Computed values

| Formula | System | Theory | Remark | ⁷¹Ga quadrupole coupling constant (C_Q) [MHz] |
|---|---|---|---|---|
| a-InGaZnO₄ model prepared by cooling at 270 K/ps | Ga atom (bonded to 5 O; 3.77 Å from the defect) at an O vacancy holding two H (charge 0; as two H on metals; the missing O was bonded to 3 Zn; nearest metals Zn at 1.6 Å, Zn at 2.1 Å, Zn at 2.3 Å, Zn at 3.1 Å and In at 3.7 Å) | HSE06 on r²SCAN geometries | such values missed their lab check; a learned potential made the glass; the sign means little, as η is near 1 | 17.5 |